| formula | system | theory | remark | result |
|---|---|---|---|---|
| self-trapped holes (a peroxide at charge +2) in amorphous InGaZnO4 (cooled at 3 K/ps) | on atoms within a few Å of an O site at the top of the valence band, originally bonded to Ga at 1.86 Å, Zn at 2.01 Å, Ga at 2.08 Å, Zn at 2.16 Å, Fermi level at the conduction band minimum, against the perfect film | HISS | a learned potential made the glass; not checked against measurements, and a related check on crystals missed; one site in one model; includes a lasting rearrangement of the glass | formation energy (charge +2) 4.67 eV |
| non-crystalline In–Ga–Zn oxide with [In]:[Ga]:[Zn] = 3:1:2 | Ga atom (bonded to 4 O; 2.95 Å from the defect) at interstitial H (charge -1; as a hydroxyl; nearest metals Zn at 2.5 Å, Ga at 2.9 Å, In at 2.9 Å, Ga at 2.9 Å and In at 3.0 Å) | LAK on r2SCAN geometries | such values missed their lab check; a learned potential made the glass; it may ionize in a larger cell; metals trap two of the electrons, and in HSE06 such forms are almost never as stable as charge +1 | quadrupole coupling C_Q of ⁷¹Ga 11.8 MHz |